Calculated properties

Calculations on Sc on Si's site next to interstitial H in 4H-SiC (P63mc) (4H polytype, charge -2, Cs symmetry) with DFT (r2SCAN) yield an average H–Si bond length (3 bonds of the defect H, 96-site supercell, single k-point) of 1.842 angstrom and a total spin moment m_spin of 0 Bohr magnetons.